compound & symmetry & system & functional & remark & diffusion barrier [eV] \\
\hline
fluorite-type cobalt disilicide & Fm-3m & migration of the $\mathrm{Ru_{Co}}$–$\mathrm{V_{Co}}$ pair, path: the lowest for long-range travel & DFT-r2SCAN & not checked against measurements & 2.40 \\